Task: estimate the SCAN result for the antifluorite dilithium telluride(111) surface (space group Fm-3m, #225) (11.2 Å thick layer).
Answer: CBM depth below vacuum 1.47 eV

Q: What does DFT (PBEsol) give for the LiGdSe2(11-20) surface (space group R-3m, #166) (4.1 Å thick layer)?
A: The CBM depth below vacuum is 3.73 eV.

Q: What does PBEsol+D3(BJ) give for a sheet of SnSb2Se2Te2 (space group R3m) (1 layer) (remark: doubtful)?
A: The CBM depth below vacuum is 4.64 eV.

Q: What does HSE06 hybrid DFT give for the Ga3PSb2(010) surface (space group Imm2, #44) (19.0 Å thick layer) (remark: doubtful: the step to a band edge, which was taken from another method's bands, may not hold here)?
A: The CBM depth below vacuum is 4.00 eV.

Q: What does PBE0@PBE give for the CuPt-ordered Ga2PAs(11-20) surface (6.0 Å thick layer)?
A: The CBM depth below vacuum is 4.26 eV.

Q: What does PBEsol+D3 give for the (110) surface of zinc-blende MgSe (space group F-43m) (8.4 Å film)?
A: The CBM depth below vacuum is 3.66 eV.

Q: What does DFT (PBEsol) give for a sheet of Hg2Sb2Se5S (remark: doubtful)?
A: The CBM depth below vacuum is 4.91 eV.

Q: What does DFT (PBEsol) give for the (110) surface of CsSrCl3 (space group Cmcm) (8.3 Å film)?
A: The CBM depth below vacuum is 2.07 eV.

Q: What does RPBE give for a thin film exposing the (110) face of aluminium antimonide (t ≈ 9 Å, outermost Sb atoms replaced with P)?
A: The CBM depth below vacuum is 4.08 eV.

Q: What does DFT (PBE) give for the 4H-germanium(0001) surface (H-capped slab of thickness 6.7 Å)?
A: The CBM depth below vacuum is 4.08 eV.

Task: estimate the DFT-LDA result for a (110) film of MgZnO2 (about 8 Å thick ({100} on the underlying cubic axes)).
Answer: CBM depth below vacuum 3.55 eV

Q: What does DFT-LDA give for a two-dimensional structure of WSSe (space group R3m, #160) (layer count 4) (remark: doubtful)?
A: The CBM depth below vacuum is 5.74 eV.